layer of atomic H on the Al-terminated RuAl(100) surface, 9.8 H atoms/nm²
functional: r2SCAN+rVV10 on rescaled rev-vdW-DF2 geometries
remark: the same calculation in rev-vdW-DF2 missed its lab check on pure metals
mean adsorption energy per H atom (H taken from gaseous ½ H2, negative if exothermic): -0.20 eV

elementary step CH$_3$CN* + * → CH$_3$C* + N* on Ir(111)
functional: rev-vdW-DF2
remark: this method missed its lab check
activation energy (E$_a$) relative to the adsorbed reactant state: 0.90 eV
transition-state level on the energy profile, with the gas-phase reactant as zero: -0.45 eV

O-O dimer formed by self-trapped holes (peroxide, defect charge +2) in an amorphous oxide with cation ratio In:Ga:Zn = 2:3:1, on atoms within a few Å of an O site at the top of the valence band, originally bonded to Ga at 1.80 Å, Ga at 1.90 Å, Ga at 2.01 Å
functional: HSE06 (relaxed in HSE06)
remark: a learned potential made the glass; not checked against measurements, and a related check on crystals missed; one site in one model
transition level ε(2+/0) measured down from the CBM: 2.04 eV
transition level ε(2+/0) measured from the VBM: 0.52 eV

Al/Co-terminated CoAl(110): Al(Me-amd)(C$_2$H$_5$)* -> Al(C$_2$H$_5$)* + Me-amd*, Me-amd: N,N'-dimethylacetamidinate
functional: rev-vdW-DF2
remark: this method puts whole depositions too far uphill
ΔE$_{rxn}$ (species adsorbed separately): -0.19 eV

gas-phase ion-pair formation e⁻ + LaCl2(OMe) → LaCl2⁺ + OCH3⁻ + e⁻
functional: PBE0-D3(BJ)//ωB97X-D3(BJ)
remark: not checked against measurements
thermochemical threshold at 0 K: 9.33 eV

sphalerite ZnTe, cobalt incorporated on the zinc sublattice
functional: r2SCAN+rVV10
unpaired-electron count n$_{unp}$ at a net charge of 0: 3
unpaired-electron count n$_{unp}$ at a net charge of -1: 2
μ_Co in the PAW sphere at defect charge state q = 0: 2.35 μB
μ_Co in the PAW sphere at defect charge state q = -1: 1.84 μB

c-Si, selenium-vacancy complex, charge 0, spin 1, about C3v symmetry, nucleus: Si with 4 Si at 2.36 Å, 3.96 Å from the atom with the most spin, mean of 3 alike
functional: r2SCAN on HSE06 geometries
remark: the ground state is unsure; the isotropic part lacks core polarization
²⁹Si isotropic hyperfine coupling constant: -11.1 MHz
anisotropic ²⁹Si hyperfine constant b (A∥ = a + 2b): -1.62 MHz

amorphous Ta$_2$O$_5$ with 4.7 OH per 100 Å² of surface, reaction O-H* + HfCp2Cl2 → O-Hf(C5H5)Cl2* + CpH (HfCp2Cl2 = dichlorobis(cyclopentadienyl)hafnium), 1.27 nm² cell
functional: ωB97M-V//r2SCAN+rVV10
remark: r2SCAN+rVV10 missed its lab check on barriers; one patch of a glass that a learned potential made; the slab has a lower form
E$_a$ from the adsorbed state: 1.41 eV
TS energy relative to separated reactants: -0.18 eV

acetylacetone (enol) adsorbed on hydroxylated bixbyite In2O3(111), with 3.4 bridging OH per nm², coverage 0.56 per nm², intact
functional: r2SCAN+rVV10
remark: at best metastable, as a reacted form is lower in r2SCAN+rVV10; a bond of the surface opens
adsorbate charge state from Bader charge analysis (net charge, electron gain negative): -0.11 e
adsorption-induced vacuum level shift: -0.19 eV

elementary step SiHCl$_3$* → SiHCl$_2$* + Cl* at the Co/Si-terminated (110) surface of CoSi$_2$
functional: harmonic transition-state theory on RPBE//rev-vdW-DF2
remark: it probably has a faster way to split
log10(k$_{rev}$/s⁻¹) at 300 °C, per site at unit coverages: 1.6
log10 of the reactive sticking coefficient at 300 °C: -12.2

methylated amorphous SiO2 (a model of SiOCH), with 2.8 Si-CH3 and 1.4 OH per nm², reaction [C5H7O2]* + MoO2Cl2 → Cl* + [C5H7O2]MoO2Cl* at a full inhibitor layer of acetylacetone (enol) (bound by Hacac + OH* → C5H7O2* + H2O; 0.7 per nm²), 1.45 nm² cell, gas at 10 Pa
functional: transition-state theory on HSE06-D3(BJ)//r2SCAN+rVV10
remark: not checked against measurements; from a constrained structure, not a true saddle; one patch of a glass that a learned potential made; the slab may have a lower form; with estimated vibrations
log10 of the forward rate constant from the adsorbed state (s⁻¹) at 400 °C: -4.8

Al$_5$W (#182), (10-11) top surface, current along [-12-10], single crystal with fully diffuse surfaces
functional: r2SCAN + a Boltzmann size-effect model
remark: not checked against measurements; its bulk resistivity comes from a calculation that missed its lab check
electrical resistivity at T = 295 K for a square cross-section interconnect line with 5 nm width: 48.9 micro-ohm cm
electrical resistivity at T = 295 K for a square cross-section interconnect line with 10 nm width: 29.9 micro-ohm cm
electrical resistivity at T = 295 K for a square cross-section interconnect line with 20 nm width: 20.0 micro-ohm cm